clean copper (111) surface, inhibitor layer of imidazole (bound by imidazole → C3H3N2* + ½ H2), lateral cell area 1.48 nm², 0.7 molecules per square nanometre by r2SCAN+rVV10 => fraction of the surface covered by the molecules' van der Waals spheres 0.13, diameter of the widest opening 10.2 Å, mean height of the molecules' top atoms above the surface 4.9 Å
initially clean m-HfO2(-111) after O → 2 Br exchange at 6.9 O sites per nm², simulation cell with a 1.31 nm² cross-section parallel to the surface by r2SCAN+rVV10 (remark: a rebuilt layer, which a real surface needn't reach) => number of broken back bonds in the cell 4
Ti on In's site with added H near the interface of amorphous Al2O3 on bixbyite In2O3(001), 3.7 Å into the bixbyite In2O3 from interface 1 by HSE06 hybrid DFT (remark: one site in one model) => net spin moment (charge state +1) 1 μB, largest Hirshfeld spin of one atom, on Ti (charge state +1) 0.89 μB
gas-phase ion-pair formation e⁻ + MeSO3H → SO2(OH)⁻ + CH3⁺ + e⁻, parent molecule: methanesulfonic acid by r2SCAN-D4//ωB97X-D3(BJ) (remark: not checked against measurements) => thermochemical threshold energy at 0 K 10.12 eV
the reaction CH2CH* → CH2* + CH* on Si-terminated MnP-type RhSi(011) (axes b < a < c) by rev-vdW-DF2 (remark: this method missed its lab check) => activation barrier from the adsorbed reactant 1.56 eV
gas-phase dissociation THF → C4H7O (SMILES [CH]1CCCO1) + H, parent molecule: tetrahydrofuran by r2SCAN-D4//ωB97X-D3(BJ) (remark: not checked against measurements) => bond dissociation energy at 0 K 3.71 eV
rutile TiO2 with 1 Ba for Ti and 2 F for O in 8 formula units, lowest arrangement found, stress-free, space group Imm2, the ideal rutile cell's axes a ≤ b, single domain at 0 K and fixed strain by r2SCAN+rVV10 with PBEsol's Born charges and ε∞ (remark: this method missed its lab check; the rutile cell is partly reconstructed; undoped rutile TiO2 comes out much too soft) => permittivity between fields of ±1 MV/cm (along b) 31.9, polarization induced by 1 MV/cm (along b, in the stiffer sense) 2.72 μC/cm², energy density stored at 1 MV/cm (along b, in the stiffer sense) 1.35 J/cm³, polarization induced by 1 MV/cm (along b, in the softer sense) 2.75 μC/cm², energy density stored at 1 MV/cm (along b, in the softer sense) 1.37 J/cm³
adsorbate-free Mo(110), C atom (bonded to 3 H and Si; one of 3 alike) of intact adsorbed SiMe3Cl, coverage 0.89 × 10¹⁴ cm⁻² by RPBE ΔSCF on r2SCAN+rVV10 geometries (remark: not checked against measurements; at best metastable, as a reacted form is lower) => core-level C 1s binding-energy shift (relative to C bonded to 3 H and Si in gaseous SiMe3Cl, after adding the adsorbate-free surface's work function) -1.19 eV
monoclinic InAl7N8 [#8], lanthanum replacing indium (LaIn), atomically ordered alloy by DD-RSH-CAM => distance from the La atom to its nearest neighbour, N (charge +2) 2.21 Å, displacement of the La atom from the lattice site (charge +2) 0.16 Å, distance from the La atom to its nearest neighbour, N (charge +1) 2.23 Å, displacement of the La atom from the lattice site (charge +1) 0.17 Å, distance from the La atom to its nearest neighbour, N (charge 0) 2.25 Å, displacement of the La atom from the lattice site (charge 0) 0.04 Å
non-crystalline In–Ga–Zn oxide with [In]:[Ga]:[Zn] = 3:2:1, In atom (bonded to 5 O; 3.31 Å from the defect) at an O vacancy (charge +2; the missing O was bonded to 2 In, 1 Ga and 1 Zn; nearest metals Zn at 2.5 Å, In at 2.8 Å, Ga at 2.8 Å, In at 3.3 Å and In at 3.5 Å) by r2SCAN meta-GGA (remark: such values missed their lab check, which had only other elements; a learned potential made the glass; includes a lasting rearrangement of the glass) => quadrupole coupling C_Q of ¹¹⁵In 201 MHz, field-gradient asymmetry η 0.48
N-doped 4H-SiC (P6₃mc, 3.0×10²¹ cm⁻³, 6.25% of C sites substituted), periodic array of neutral dopants, site beside 4 Si (quasi-cubic), at the undoped r2SCAN lattice, site symmetry 3m by r2SCAN meta-GGA (remark: not checked against measurements; another form is close in energy, and other methods may prefer it) => mean nearest-neighbor distance of N 1.921 Å, shortest nearest-neighbor distance of N 1.899 Å, longest nearest-neighbor distance of N 1.928 Å, displacement of N from the lattice site 0.00 Å, mean nearest-neighbor distance of the replaced atom in the undoped host 1.887 Å, mean linear lattice strain if the cell were freed -0.176 %
alpha-quartz SiO2 [P3221], B on Si's site next to Mg on Si's site, charge -2, spin 1/2, about C1 symmetry, nucleus: Si with 4 O at 1.59 to 1.63 Å, 3.09 Å from the atom with the most spin by HSE06 hybrid DFT (remark: the isotropic part lacks core polarization) => principal ²⁹Si hyperfine value (smallest in size) 1.42 MHz, principal ²⁹Si hyperfine value (middle in size) 2.73 MHz, principal ²⁹Si hyperfine value (largest in size) 3.02 MHz